First-principles data

compound & symmetry & method & DOS near E_F (about ±0.4 eV) [states/eV per atom] \\
\hline
La4PSb3 & Cmmm & r2SCAN & 0.132 \\